Computed values

Within DFT-PBEsol, Pd₃Nb₂Se₈ (palladium niobium selenide) (Pbam) (under uniaxial strain of -1.2% in the [100] direction) is found to have a mean electron effective mass of 0.50 electron masses.
Within DFT (LDA), STe₅Zn₆ (Cm) is found to have a mean electron effective mass of 0.09 electron masses.
A sheet of Mo3S4Se2 was studied in DFT-PBEsol, where its mean electron effective mass equals 0.50 electron masses.
Within DFT-PBEsol, a nanosheet of stannous oxide (+4% in-plane uniaxial strain perpendicular to the shortest lattice vector, other dimensions fixed) is found to have a mean electron effective mass of 0.44 electron masses.
Within DFT-PBE, K2TaNbO6 (R3m) (remark: doubtful) is found to have a mean electron effective mass of 0.63 electron masses.
demicheleite-(Br) (bismuth sulfide bromide) (under uniaxial strain of +2.25% in the [010] direction) was studied in r2SCAN+D3(BJ), where its mean electron effective mass equals 0.42 electron masses.
CaGaGeH (P3m1) (+2% (0001) biaxial strain, out-of-plane dimension fixed) was studied in DFT-PBE (remark: doubtful), where its mean electron effective mass equals 0.20 electron masses.
Within LAK, the K-Ag-Au-Bi compound K₄AgAuBi₂ (C2/m) ((100) plane strained biaxially by -1%) is found to have a mean electron effective mass of 0.24 electron masses.
Within DFT (r2SCAN), Sr₂BiTaO₆ (strontium bismuth tantalum oxide) (Pmm2) (pressurized to 4 GPa) (remark: doubtful) is found to have a mean electron effective mass of 1.34 electron masses.
Within DFT-PBE, ordered Sn₀.₅Si₀.₅S₀.₅Se₁.₅ (P3m1) is found to have a mean electron effective mass of 0.38 electron masses.
aluminium niobate (P-4m2) (pressurized to 12 GPa) was studied in mBJ (remark: doubtful), where its mean electron effective mass equals 0.97 electron masses.
Within DFT-PBEsol, sodium chromite (C2/m) (+3% [001] uniaxial strain, lateral dimensions fixed) (remark: doubtful) is found to have a mean electron effective mass of 1.54 electron masses.